Calculated properties

r2SCAN+rVV10 predicts that a surface Mo atom (bonded to 10 Mo, and to In of the adsorbate; level with the adsorbate-free surface's top heavy atom; one of 3 alike) beside reacted InCl3 (split into In (on Mo) and 3 × Cl (on Mo)) on bare Mo(110) slab (coverage 0.89 per nm²) (remark: other products may be lower) has a minimum bond distance r_min(Mo–Mo) of 2.63 Å, a maximum bond distance r_max(Mo–Mo) of 3.22 Å and a Mo–In bond length to the adsorbate of 2.79 Å.